DFT results

crystal & functional & remark & distance to the nearest H atom (at the easiest hop's saddle) [Å] & height above the clean surface's outermost atom (at the easiest hop's saddle) [Å] & Bader charge (at the easiest hop's saddle) [e] & magnitude of its Hirshfeld spin moment (at the easiest hop's saddle) [μB] \\
\hline
individual Na adatom on the (2×1) reconstruction of Si(100) with all dimer atoms singly H-terminated & r2SCAN+rVV10 & may depend on the cell and k-mesh & 2.31 & -0.87 & 0.88 & 0.00 \\